[r²SCAN on r²SCAN+rVV10 geometries] bare (110)-oriented molybdenum surface, surface Mo atom (bonded to 10 Mo, and to O of the adsorbate; 0.1 Å above the adsorbate-free surface's top heavy atom; one of 2 alike) beside intact adsorbed tricarbonyl(2,3-dimethylbutadiene)ruthenium, coverage 0.89 per nm² (remark: at best metastable, as a reacted form is lower): Bader charge of Mo (ground state) = 0.20 e, Bader charge of Mo (with the core hole, counting its charge) = -0.22 e